Computed values

At the ωB97X-D3(BJ) level, gaseous CrOBr3 (name: tribromooxochromium) shows a largest ∠Br–Cr–O of 114 °.